amorphous InGaZnO4 with a low mass density of 5.53 g cm⁻³, Zn atom (neighbours O at 1.89, 1.99 and 2.00 Å; H at 1.63 Å; nearest metal Zn at 2.77 Å; 1.63 Å from the defect) at interstitial H (charge -1; as H on metal; nearest metals Zn at 1.6 Å, Zn at 1.7 Å, Zn at 2.5 Å, Zn at 2.9 Å and Zn at 3.1 Å) | LAK ΔSCF on r2SCAN geometries (remark: not checked against measurements; a learned potential made the glass; usually not the lowest form at this charge; includes a lasting rearrangement of the glass; without the cell's charged background, about 0.2 eV higher per unit of positive charge) | core-electron binding energy shift ΔCEBE of Zn 2p from the Zn mean in the defect-free film 0.09 eV